First-principles data

1. low-density amorphous structure of InGaZnO4 at 4.75 grams per cubic centimetre, O atom (bonded to 2 In and 1 Zn; 3.26 Å from the defect) at interstitial H (charge -1; as H on metal; nearest metals Zn at 1.6 Å, In at 2.5 Å, Zn at 2.7 Å, Zn at 3.0 Å and In at 3.1 Å): r²SCAN (remark: not checked against measurements; a learned potential made the glass; usually not the lowest form at this charge; includes a lasting rearrangement of the glass; without the cell's charged background, about 0.2 eV higher per unit of positive charge; with the core hole its sign may differ) initial-state contribution to the O 1s binding energy shift from the average over O atoms in the defect-free film 0.11 eV, O 1s binding energy shift without final-state effects, relative to the same atom in the absence of the defect 0.03 eV
2. bare Mo(110), H2O adsorbed on a full inhibitor layer of acetylacetone (enol) (bound by Hacac → C5H7O2* + ½ H2; 3.3 per nm²), 1.54 nm² cell: rev-vdW-DF2//r2SCAN+rVV10 (remark: r2SCAN+rVV10 missed its lab check on layers' densities and losses; includes a rearrangement of the surface; the reference surface relaxed to a lower form) non-dissociative adsorption energy (negative if bound) -0.17 eV
3. H-substituted beta-Ga2O3 (C2/m, O-site fraction 1.11%, dopant concentration 6.3×10²⁰ cm⁻³), dopants: neutral and periodic, site neighbors: 3 Ga (1 tetrahedral), lattice: undoped r2SCAN, site symmetry: m, SOC: off: r²SCAN (remark: not checked against measurements; another form is close in energy, and other methods may prefer it) ΔE_V on doping (host-core aligned) -0.018 eV, VBM spectral weight 95 %, H-projected weight of the valence-band edge 0.0 %, E_C(doped) − E_C(undoped) with the host cores aligned 0.063 eV, unfolded weight at the conduction band edge E_c 97 %, H character of the CBM 0.8 %
4. a-In–Ga–Zn–O with cation ratio In:Ga:Zn = 3:2:1, O atom (bonded to 2 In and 1 Ga; 2.52 Å from the defect) at an O vacancy holding one H (charge -1; as H on metal; the missing O was bonded to 3 In and 1 Ga; nearest metals Ga at 1.6 Å, In at 1.7 Å, In at 2.3 Å, In at 2.5 Å and Ga at 3.7 Å): HSE06 on r2SCAN geometries (remark: such values missed their lab check; a learned potential made the glass; it may ionize in a larger cell; metals trap two of the electrons, and in HSE06 such forms are almost never as stable as charge +1) ¹⁷O quadrupolar coupling constant C_Q 5.64 MHz
5. hydroxylated rutile SnO2(110), with 4.7 terminal OH and 4.7 bridging OH per nm², full inhibitor layer of butanethiol (bound by BuSH + OH* → C4H9S* + H2O), 1.29 nm² cell, 3.1 molecules per nm²: r2SCAN+rVV10 (remark: this layer may not form) widest pinhole diameter upon removal of the most weakly adsorbed molecule 4.3 angstrom, fractional surface coverage by the molecules' van der Waals spheres 0.90, maximum pinhole diameter 1.3 angstrom, mean vertical distance from the surface to the molecules' topmost atoms 4.2 angstrom
6. the gas-phase reaction SiI2 → SiI + I: ωB97M-V//PBE0-D3(BJ) ΔH_diss(298 K) of the bond 265.2 kJ mol⁻¹, Gibbs free energy of reaction at 298 K and 1 bar 231 kJ mol⁻¹, Gibbs free energy of reaction at 500 K and 1 bar 207 kJ mol⁻¹, Gibbs free energy of reaction at 700 K and 1 bar 183 kJ mol⁻¹
7. gaseous AuCl(CNMe), name: chloro(methyl isocyanide)gold: binary-encounter-Bethe (BEB) theory on Hartree-Fock orbitals with an ωB97M-V threshold (remark: not checked against measurements; Hartree-Fock's electronic state may differ from DFT's) total electron ionization (EI) cross-section maximum 15.1 Å², electron energy E_max at peak ionization cross section 76 eV
8. Ge(111) covered with adsorbed H, band of the Ge-H stretch of GeH bonded to three Ge (one mode per cell) at the reacting site before the step GeH3(g) + H* → GeH4(g) (at a surface Ge atom), slab model with a cell area of 1.2 nm²: rev-vdW-DF2 wave number (harmonic) 1950 cm^-1
9. the reaction RuCl2(CO)3* + AlH3* → RuCl(CO)3* + AlH3Cl* on Ru(0001): harmonic transition-state theory on optB88-vdW//rev-vdW-DF2 (remark: the same calculation in rev-vdW-DF2 missed its lab check on barriers; the saddle has no imaginary mode on a rigid slab; the saddle is mainly another motion than the bond's breaking) log10 of the forward reaction rate per site in s⁻¹ at unit coverages and 200 °C 8.0, log10 of the forward reaction rate per site in s⁻¹ at unit coverages and 300 °C 8.7, log10 of the forward reaction rate per site in s⁻¹ at unit coverages and 400 °C 9.3, base-10 logarithm of the per-site reverse rate constant in s⁻¹ at 300 °C and unit coverages -0.1
10. wurtzite gallium nitride (No. 186), (V_Ga + O_N) complex, charge -1, spin 1/2, about C1 symmetry, nucleus: N with 4 Ga at 1.94 to 1.96 Å, 2.97 Å from the atom with the most spin: HSE06 ¹⁴N principal hyperfine coupling constant (smallest in magnitude) 2.50 MHz, intermediate-magnitude principal value of the ¹⁴N hyperfine tensor 2.51 MHz, A(¹⁴N) principal value (largest in magnitude) 8.44 MHz, core-polarization contribution to the ¹⁴N isotropic hyperfine coupling constant -1.85 MHz
11. otherwise H-terminated 4H-SiC(000-1) with bilayer steps, reaction C2H4(g) → C2H4* (addition to dangling bonds; one C atom bonds to each site) at an atom of a step's edge and a top atom bonded to it (bare Si and bare C), 2.62 nm² simulation cell: ωB97M-V//r2SCAN+rVV10 (remark: not checked against measurements) pre-reaction adsorption energy, negative when bound -0.42 eV, reaction energy from separated reactants to product -2.53 eV
12. single Ru adatom on Cu(100) with 0.25 ML Co substituted into the top layer: transition-state theory on RPBE with PBEsol's prefactor (remark: not checked against measurements; the added element's arrangement is assumed; the prefactor is assumed, and may be tenfold off) site-exchange rate per path with a top-layer atom, 25 °C 110 s⁻¹, site-exchange rate per path with a top-layer atom, 100 °C 15000 s⁻¹, site-exchange rate per path with a top-layer atom, 250 °C 4e+06 s⁻¹, site-exchange rate per path with a top-layer atom, 400 °C 8.8e+07 s⁻¹
13. clean tungsten (110) surface, tetrakis(dimethylamido)molybdenum adsorbed on a full inhibitor layer of (dimethylamino)trimethylsilane (bound by SiMe3(NMe2) → SiC5H14N* + ½ H2; 2.0 per nm²), 1.48 nm² periodic slab model: transition-state theory on optB88-vdW//r2SCAN+rVV10 (remark: not checked against measurements; with estimated vibrations) base-10 logarithm of the rate constant for desorption of the intact molecule in s⁻¹ at 150 °C 10.4, base-10 logarithm of the rate constant for desorption of the intact molecule in s⁻¹ at 250 °C 12.0, base-10 logarithm of the rate constant for desorption of the intact molecule in s⁻¹ at 350 °C 13.0
14. amorphous indium zinc oxide with an atomic In:Zn ratio of 5:1, In atom (bonded to 6 O at 2.08 to 2.33 Å), non-defective cell, melt-quench realization 1: LAK on r2SCAN geometries (remark: such values missed their lab check, which had only other elements; a learned potential made the glass) ¹¹⁵In nuclear quadrupole coupling constant (C_Q) 174 MHz
15. OH-covered wurtzite CoO(0001) (5.7 bridging OH/nm²) as a model for the native oxide on Co, bis(ethylcyclopentadienyl)ruthenium adsorbed, 1.40 nm² periodic slab model: transition-state theory on optB88-vdW//r2SCAN+rVV10 (remark: not checked against measurements; this method nearly closes the oxide's gap) activation energy for molecular desorption from the Arrhenius equation at 250 °C 1.01 eV, base-10 logarithm of the rate constant for desorption of the intact molecule in s⁻¹ at 150 °C 5.4, base-10 logarithm of the rate constant for desorption of the intact molecule in s⁻¹ at 250 °C 7.8, base-10 logarithm of the rate constant for desorption of the intact molecule in s⁻¹ at 350 °C 9.3, base-10 logarithm of the rate constant for desorption of the intact molecule in s⁻¹ at 450 °C 10.4
16. zinc-blende GaAs (F-43m), F on As's site, charge +1, spin 1/2, about Cs symmetry, nucleus: Ga with 4 As at 2.45 to 2.46 Å, 4.04 Å from the atom with the most spin, mean of 2 alike: HSE06 (remark: this charge is never the stable one) integrated spin magnetization in the atom's Voronoi volume 0.024 electrons, s-orbital spin population in the atom's PAW sphere 0.006 electrons, integrated p spin density inside the atomic PAW sphere 0.011 electrons, integrated d spin density inside the atomic PAW sphere 0.003 electrons
17. clean Si(001)-2×1, strained by +3.0% in its plane, with its top layer of Bi, reaction 2 Bi (top layer) → Bi2(g) + a dimer vacancy (desorption of a group V dimer) at the two atoms of one dimer (bare Bi and bare Bi), 2.51 nm² simulation cell: HSE06-D3(BJ)//r2SCAN+rVV10 (remark: not checked against measurements; for the first to leave a perfect terrace; no saddle was found) forward reaction barrier, E_a,fwd 5.85 eV
18. the reaction Al(N(CH3)2)Br* → AlBr* + N(CH3)2* on Al-terminated Al3Ti(110): harmonic transition-state theory on r2SCAN+rVV10//rev-vdW-DF2 (remark: the same calculation in rev-vdW-DF2 missed its lab check on barriers) base-10 logarithm of the forward reaction rate constant in s⁻¹ at 200 °C 2.3, base-10 logarithm of the forward reaction rate constant in s⁻¹ at 300 °C 4.2, base-10 logarithm of the forward reaction rate constant in s⁻¹ at 400 °C 5.6, base-10 logarithm of the per-site reverse rate constant in s⁻¹ at 300 °C and unit coverages 8.1
19. SiF3I_ad → SiF3_ad + I_ad on IrSi (011) (Si-terminated, axes b < a < c): rev-vdW-DF2 (remark: this method missed its lab check) activation energy from the adsorbed reactant 0.41 eV, E_TS relative to the gas-phase reactant -0.01 eV
20. Cl on O's site in amorphous In-Ga-Zn oxide (In:Ga:Zn = 1:1:4), at an O site originally bonded to Zn at 1.97 Å, Zn at 1.97 Å, In at 2.08 Å, In at 2.48 Å, Fermi level at the conduction band minimum, against ½Cl2 and ½O2: DD-PBE0 (remark: a learned potential made the glass; not checked against measurements; one site in one model; includes a lasting rearrangement of the glass) formation energy of the defect in the +1 charge state 1.46 eV, formation energy of the defect in the -1 charge state 2.74 eV
21. wet-etch reaction in which aqueous F⁻ breaks the Si-Si bond of silicon modeled as a SiH2F-SiH3 cluster, 1 M etchant, 3 more waters treated explicitly, associative channel: LC-ωPBE-D3(BJ)/SMD//B3LYP-D4 (remark: this method missed its lab check; no saddle was found, so a constrained structure stands in for it) G_rel of the 1st TS (forming Si–F bond, 25 °C, zero at separated reactants) 31.3 kJ mol⁻¹, Gibbs energy ΔG of transition state 3 (silicon–oxygen bond formation) at 25 °C with respect to the reactants at infinite separation 89.3 kJ mol⁻¹
22. 3-atom Ir cluster on β-Si3N4(0001) with 6.0 Si-H and 6.0 NH per nm², lowest-energy motif found, surface reactions not excluded: rev-vdW-DF2 (remark: the same calculation in r2SCAN+rVV10 missed its lab check; it reacts with the surface, and a lower structure may well be missing) E_b/n relative to isolated adatoms (positive = attractive) 1.48 eV, E/atom above the bulk metal 2.06 eV, energy released per atom on forming the adsorbed cluster from free gas-phase atoms (positive if exothermic) 5.65 eV
23. monoclinic hafnium oxide (No. 14), Co_Hf defect, charge -2, spin 3/2, about C1 symmetry, nucleus: Hf with 7 O at 1.97 to 2.29 Å, 3.84 Å from the atom with the most spin: r2SCAN on HSE06 geometries (remark: hardly checked against measurements for such a metal; the isotropic part lacks core polarization) isotropic component of the ¹⁷⁷Hf hyperfine tensor 3.51 MHz, b(¹⁷⁷Hf) in A∥ = a + 2b 0.20 MHz
24. the first transition state in the aqueous cleavage of the Si-C bond of Si(OH)3-CH(SiH3)2 (a cluster model of SiC or SiCO) by HF, 3 further explicit waters, etchant at 1 mol/L, associative path; at this point: Si-F forms: ωB97M-V/SMD//B3LYP-D4 Wiberg bond index of the Si–C bond to the leaving group 0.73, intrinsic atomic orbital (IAO) charge on the Si center 1.82 e, IAO-derived partial atomic charge on the C being displaced -1.30 e, WBI of the forming Si–F bond 0.20
25. α-quartz SiO2 (P3221), Br on O's site: r2SCAN with HSE06 band edges (remark: this method missed its lab check) maximum stable charge state, q_max 1 e, lowest stable charge state -1 e
26. gas-phase reaction AlH2(OEt) → AlH2(OH) + C2H4: transition-state theory on CCSD(T)//PBE0-D3(BJ) (remark: not checked against measurements) log10(k∞/s⁻¹) at 200 °C -16.9, log10(k∞/s⁻¹) at 300 °C -11.6, log10(k∞/s⁻¹) at 400 °C -7.8
27. free-standing rock-salt (Fm-3m) MgO(100) slab with 8 cation layers, 2 adsorbed H2O per face in a 2×2 cell (35 Å²): r2SCAN+rVV10 (remark: not checked against measurements) avg. cation Bader charge, cation layer no. 1 from surface, avg. of both faces 1.68 e, avg. cation Bader charge, cation layer no. 2 from surface, avg. of both faces 1.67 e, avg. cation Bader charge, cation layer no. 3 from surface, avg. of both faces 1.67 e, avg. cation Bader charge, cation layer no. 4 from surface, avg. of both faces 1.67 e
28. zinc-blende gallium phosphide, F_P defect, q = +2, F displaced from the lattice site after relaxation: r²SCAN F–Ga distance for the 2 nearest Ga atoms among the neighbors of F and of its initial site 2.07 angstrom, spring constant for stretching between fluorine and each of the 2 closest gallium atoms adjacent to it or to its initial position 1.4 eV/Å², F···Ga contact distance for the 3rd to 4th closest of the Ga atoms adjacent to F or to its site before relaxation 3.26 angstrom, stretching constant k(F–Ga) for the 3rd–4th nearest Ga among atoms neighboring F or its starting site -0.5 eV/Å²
29. adsorbate-free Ir(111), N atom (bonded to 2 H and N, and to Ir of the surface; one of 2 alike) of intact adsorbed N2H4, at a coverage of 0.98/nm²: r2SCAN+rVV10 internuclear distance of the nitrogen-hydrogen bond 1.02 angstrom, length of the N–N bond 1.48 angstrom, adsorbate–surface N–Ir bond length 2.14 angstrom, Δz above the uppermost heavy atom of the adsorbate-free surface 2.1 angstrom
30. amorphous gallium zinc oxide with an atomic Ga:Zn ratio of 1:2, Zn atom (bonded to 5 O at 1.94 to 2.15 Å), non-defective cell, melt-quench realization 2: r²SCAN (remark: such values missed their lab check; a learned potential made the glass) ⁶⁷Zn NQCC (C_Q) -15.7 MHz, η (EFG) 0.55
31. Si DB (back bonds: 2 Ge, 1 O) near the HfO2/SiO2/Si0.75Ge0.25(001) interface (Si0.75Ge0.25 pseudomorphic to Si), 0.4 Å into the Si0.75Ge0.25 from interface 4, the lower (001) face of Si0.75Ge0.25 against SiO2, total charge 0, reaction: Si-H + H′2 → Si-H′ + HH′: r²SCAN (remark: one path at one site in one model; the same calculation in HSE06 missed its lab check) barrier height for the reverse reaction 2.34 eV
32. hcp cobalt (No. 194), H_i defect, in the lowest-lying minimum on its diffusion path: GGA-PBEsol (remark: a rival form or path lies close; the same calculation in RPBE missed its lab check) minimum principal component of the elastic dipole tensor (positive = expansive) 2.2 eV, intermediate eigenvalue of the elastic dipole tensor (positive for lattice expansion) 2.9 eV, maximum eigenvalue of the elastic dipole tensor P_ij (positive = expansive) 2.9 eV